tetragonal AuCu2SbS4 (I-42m, tetragonal), Cd replacing Au (Cd(Au)), sublattice concentration 1/4 / PET-OMat-S (machine-learned potential) / substitutional energy -1.12 eV
triclinic Ag2CdZn3Ga2S8 (P1, triclinic), Ge replacing Ga (Ge(Ga)) (site 2 of 2), sublattice concentration 1/4 / PBEsol / substitutional energy 1.91 eV
orthorhombic Li2Tl (Cmcm, orthorhombic), In replacing Tl (In(Tl)), sublattice concentration 1/12 / r²SCAN / substitutional energy -0.22 eV
orthorhombic BeZn7Te8 (Amm2, orthorhombic), Hg replacing Zn (Hg(Zn)) (site 1 of 4), sublattice concentration 1/14 / r2SCAN+D3(BJ)-ATM+SOC (remark: doubtful: it includes the strain energy of another functional's geometry) / substitutional energy 0.77 eV
stannite-type Cu2HgGeS4, P replacing Hg (P(Hg)), sublattice concentration 1/4 / PBEsol (remark: doubtful) / substitutional energy 1.86 eV
orthorhombic Y4PtAl3 (Pmm2, orthorhombic), Ir replacing Pt (Ir(Pt)), sublattice concentration 1/4 / PET-MAD-S 1.6 (machine-learned potential) / substitutional energy 0.86 eV
monoclinic Pb4SnSTe4 (Cm, monoclinic), As replacing Te (As(Te)) (site 4 of 4), sublattice concentration 1/12 / r2SCAN+rVV10+SOC / substitutional energy 0.88 eV
orthorhombic InAl3P3As (Pmm2, orthorhombic), C replacing P (C(P)) (site 3 of 3), sublattice concentration 1/12 / LAK (remark: doubtful: it includes the strain energy of another functional's geometry) / substitutional energy 3.19 eV
zincblende ZnS, Si replacing Zn (Si(Zn)), sublattice concentration 1/16 / PBEsol / substitutional energy 2.99 eV
Hf2Zr2N3 (Cm), O substituting for N (site 3 of 6), 1 in 18 / PBEsol / substitutional energy -1.47 eV
1T-TiSe2, Mn replacing Ti (Mn(Ti)), sublattice concentration 1/9 / vdW-DF-C09 (remark: doubtful: it includes the strain energy of another functional's geometry) / substitutional energy 2.54 eV
TiNbGaC (P-6m2), Ta substituting for Nb, 1 in 8 / PBEsol / substitutional energy -0.02 eV
cubic Y3InO (Pm-3m, cubic), Sn replacing In (Sn(In)), sublattice concentration 1/8 / r²SCAN / substitutional energy 0.03 eV
Sn4Ge2S3Te3 (Pm), Bi substituting for Te (next to 6 Sn), 1 in 6 / r2SCAN+SOC / substitutional energy 1.01 eV
ScGa2AlN4 (Cmmm), Ti substituting for Ga, 1 in 8 / AM05 (remark: doubtful: it includes the strain energy of another functional's geometry) / substitutional energy -2.72 eV
hexagonal Cu6ZnGa (P-6m2, hexagonal), Si replacing Ga (Si(Ga)), sublattice concentration 1/6 / r²SCAN / substitutional energy 0.20 eV
triclinic Na2H4NiSe2O10 (P-1, triclinic), Nb replacing Se (Nb(Se)), sublattice concentration 1/4 / r²SCAN (remark: doubtful: two programs disagree under PBEsol) / substitutional energy -5.42 eV
orthorhombic YAuOSe (Cmme, orthorhombic), N replacing O (N(O)), sublattice concentration 1/8 / SevenNet-l3i5 (machine-learned potential) / substitutional energy 4.25 eV
Pd2Au (I4/mmm), Ga substituting for Au, 1 in 9 / PBEsol (remark: doubtful) / substitutional energy -1.54 eV
monoclinic LaThPt4Si4 (C2/m, monoclinic), As replacing Si (As(Si)) (site 2 of 2), sublattice concentration 1/12 / PET-OMat-S (machine-learned potential) / substitutional energy 0.19 eV
Ca2MgZn3 (P63/mmc), Cd substituting for Mg, 1 in 6 / PBEsol / substitutional energy -0.42 eV
L12 Pt3In, Cd replacing Pt (Cd(Pt)), sublattice concentration 1/24 / r²SCAN / substitutional energy -0.18 eV
α-Cu3V2O8, W replacing vanadium (W(V)), sublattice concentration 1/4 / PBEsol / substitutional energy 0.43 eV
phenacite-type Zn2GeO4, Bi replacing Ge (Bi(Ge)), sublattice concentration 1/6 / PBEsol / substitutional energy 3.61 eV